θ-aluminum(III) oxide, H_i–V_Al center, charge +1, spin 3/2, on the Al site with 4 O at a mean 1.77 Å, about Cs symmetry, nucleus: O with 3 Al at 1.75 to 1.85 Å, 2.65 Å from the atom with the most spin, mean of 2 alike by hybrid DFT (HSE06) -> isotropic part of the ¹⁷O hyperfine tensor -2.62 MHz, A_dip(¹⁷O) (A∥ = A_iso + 2A_dip) -1.70 MHz, ¹⁷O quadrupolar coupling constant CQ 3.66 MHz, nuclear quadrupole coupling asymmetry η 0.33, atomic spin population (Voronoi partitioning) 0.029 electrons, Ns↑ − Ns↓ in the atom's PAW sphere 0.001 electrons
β-Ga2O3 [C2/m], C on O's site next to C on O's site, charge +1, spin 1/2, on the O site with 3 Ga at a mean 1.91 Å and the O site with 3 Ga at a mean 1.91 Å, about Ci symmetry, nucleus: O with 3 Ga at 1.83 to 1.95 Å, 2.72 Å from the atom with the most spin, mean of 2 alike by DD-PBE0 on HSE06 geometries -> isotropic part of the ¹⁷O hyperfine tensor -6.93 MHz, A_dip(¹⁷O) (A∥ = A_iso + 2A_dip) -3.13 MHz, ¹⁷O quadrupolar coupling constant CQ 5.14 MHz, atomic spin population (Voronoi partitioning) 0.018 electrons
baddeleyite-type hafnium(IV) oxide, Li_i–La_Hf center, charge +1, spin 1/2, about C1 symmetry, nucleus: O with 3 Hf at 2.03 to 2.13 Å, 2.74 Å from the atom with the most spin by PBEsol on HSE06 geometries -> isotropic part of the ¹⁷O hyperfine tensor -2.64 MHz, A_dip(¹⁷O) (A∥ = A_iso + 2A_dip) -5.65 MHz, atomic spin population (Voronoi partitioning) 0.034 electrons
monoclinic ZrO2 [P21/c], Ge on Zr's site next to Ge on Zr's site, charge -1, spin 1/2, about C1 symmetry, nucleus: O with 3 Zr at 2.13 to 2.24 Å and 1 Ge at 2.41 Å, 2.41 Å from the atom with the most spin by r2SCAN on HSE06 geometries (remark: this charge is never the stable one; in a test radical the isotropic part was over 25% off the all-electron value) -> isotropic part of the ¹⁷O hyperfine tensor -53.1 MHz, A_dip(¹⁷O) (A∥ = A_iso + 2A_dip) -12.3 MHz
sinoite (disilicon dinitride oxide), vanadium substitutional on silicon, charge -2, spin 3/2, about C1 symmetry, nucleus: O with 1 Si at 1.57 Å and 1 V at 1.92 Å, 1.92 Å from the atom with the most spin by DD-PBE0 on HSE06 geometries -> isotropic part of the ¹⁷O hyperfine tensor 3.23 MHz, A_dip(¹⁷O) (A∥ = A_iso + 2A_dip) -1.22 MHz, ¹⁷O quadrupolar coupling constant CQ -2.69 MHz, atomic spin population (Voronoi partitioning) 0.054 electrons
HfZrO4 [Pc], Sr on Hf's site next to Ta on Hf's site, polar orthorhombic phase, Hf and Zr in alternate (001) planes, charge 0, spin 1/2, about C1 symmetry, nucleus: O with 1 Hf at 2.08 Å, 1 O at 2.08 Å, 1 Zr at 2.10 Å and 1 Sr at 2.33 Å, with the most spin by hybrid DFT (HSE06) (remark: this charge is never the stable one) -> isotropic part of the ¹⁷O hyperfine tensor -55.3 MHz, A_dip(¹⁷O) (A∥ = A_iso + 2A_dip) -96.5 MHz, ¹⁷O quadrupolar coupling constant CQ -10.0 MHz, nuclear quadrupole coupling asymmetry η 0.38, atomic spin population (Voronoi partitioning) 0.597 electrons, Ns↑ − Ns↓ in the atom's PAW sphere 0.011 electrons
B1 magnesium monoxide, Nb_Mg, charge +2, spin 1/2, about D4h symmetry, nucleus: O with 1 Nb at 2.09 Å and 5 Mg at 2.15 to 2.17 Å, 2.09 Å from the atom with the most spin, mean of 4 alike by hybrid DFT (HSE06) -> isotropic part of the ¹⁷O hyperfine tensor -1.49 MHz, A_dip(¹⁷O) (A∥ = A_iso + 2A_dip) -7.80 MHz, ¹⁷O quadrupolar coupling constant CQ 1.30 MHz, nuclear quadrupole coupling asymmetry η 0.31, atomic spin population (Voronoi partitioning) 0.056 electrons, site-projected net spin of p character (PAW sphere) 0.025 electrons
hafnium(IV) silicate [I4_1/amd, #141], V_O–La_Hf center, charge +2, spin 1/2, about C1 symmetry, nucleus: O with 1 Si at 1.65 Å and 2 Hf at 2.16 to 2.28 Å, 2.28 Å from the atom with the most spin by r2SCAN on HSE06 geometries (remark: the defect's images may have set the spin's place; in a test radical the isotropic part was over 25% off the all-electron value) -> isotropic part of the ¹⁷O hyperfine tensor -58.6 MHz, A_dip(¹⁷O) (A∥ = A_iso + 2A_dip) -49.2 MHz
C-type yttrium sesquioxide, Sn_Y, charge -2, spin 1/2, on the Y site with 6 O at a mean 2.28 Å, about C3 symmetry, nucleus: O with 4 Y at 2.26 to 2.32 Å, 4.64 Å from the atom with the most spin, mean of 3 alike by hybrid DFT (HSE06) (remark: this charge is never the stable one) -> isotropic part of the ¹⁷O hyperfine tensor -0.87 MHz, A_dip(¹⁷O) (A∥ = A_iso + 2A_dip) -0.20 MHz, ¹⁷O quadrupolar coupling constant CQ -0.81 MHz, nuclear quadrupole coupling asymmetry η 0.36, atomic spin population (Voronoi partitioning) 0.002 electrons, site-projected net spin of p character (PAW sphere) 0.001 electrons
rutile germanium(IV) oxide, F_O–As_Ge center, charge +1, spin 1/2, about Cs symmetry, nucleus: O with 2 Ge at 1.86 to 1.94 Å and 1 As at 1.94 Å, 1.94 Å from the atom with the most spin by r2SCAN on HSE06 geometries (remark: this charge is never the stable one; in a test radical the isotropic part was over 25% off the all-electron value) -> isotropic part of the ¹⁷O hyperfine tensor -119 MHz, A_dip(¹⁷O) (A∥ = A_iso + 2A_dip) -20.6 MHz
rutile (titanium(IV) oxide), Y_Ti, charge 0, spin 1/2, about C1 symmetry, nucleus: O with 2 Ti at 1.89 to 1.90 Å and 1 Y at 2.18 Å, 2.67 Å from the atom with the most spin by r2SCAN on HSE06 geometries (remark: in a test radical the isotropic part was over 25% off the all-electron value) -> isotropic part of the ¹⁷O hyperfine tensor -5.75 MHz, A_dip(¹⁷O) (A∥ = A_iso + 2A_dip) -5.61 MHz